1. Ta3W2Mo (space group No. 65): r2SCAN meta-GGA 5d-projected electron count per Ta site in the occupied bands 4.0, centroid of the occupied Ta 5d PDOS (EF = 0) -2.09 eV, 5d-projected electron count per W site in the occupied bands 5.0, centroid of the occupied W 5d PDOS (EF = 0) -2.03 eV, 4d-projected electron count per Mo site in the occupied bands 5.3, centroid of the occupied Mo 4d PDOS (EF = 0) -1.95 eV
2. BiSnMoO6 (space group No. 102): r2SCAN+U average atomic basin volume of bismuth from Bader analysis 17.1 Å³, average atomic basin volume of tin from Bader analysis 10.3 Å³, average atomic basin volume of molybdenum from Bader analysis 9.9 Å³, average atomic basin volume of oxygen from Bader analysis 13.6 Å³
3. C12H14N2O3S (space group No. 2): r2SCAN+rVV10 principal component of the electric field gradient at the sulfur site 5.97 ×10²¹ V/m², asymmetry parameter of the electric field gradient at S 0.61, S quadrupolar coupling constant CQ (absolute value) 10.0 MHz, highest S NQR frequency 5.31 MHz
4. Ti6Al2O (space group No. 164): r2SCAN meta-GGA average atomic basin volume of titanium from Bader analysis 13.5 Å³, average atomic basin volume of aluminum from Bader analysis 22.0 Å³, average atomic basin volume of oxygen from Bader analysis 9.8 Å³
5. Sr2SnBiAs (space group No. 11): r2SCAN+rVV10 principal component of the electric field gradient at the tin site -12.7 ×10²¹ V/m², asymmetry parameter of the electric field gradient at Sn 0.24, principal component of the electric field gradient at the bismuth site -78.2 ×10²¹ V/m², asymmetry parameter of the electric field gradient at Bi 0.17, Bi quadrupolar coupling constant CQ (absolute value) 797 MHz, highest Bi NQR frequency 133 MHz
6. YIrGe (space group No. 189): r2SCAN meta-GGA reflectance dip wavelength 540 nm, reflectance at the dip minimum 38 %
7. Zr3Al3C (space group No. 227): r2SCAN meta-GGA principal component of the electric field gradient at the zirconium site -16.6 ×10²¹ V/m², asymmetry parameter of the electric field gradient at Zr 0.06, Zr quadrupolar coupling constant CQ (absolute value) 70.8 MHz, highest Zr NQR frequency 21.2 MHz, principal component of the electric field gradient at the carbon site -0.46 ×10²¹ V/m², asymmetry parameter of the electric field gradient at C 0.00
8. AgAuSe (space group No. 63): r2SCAN meta-GGA electron band mass 0.30 m0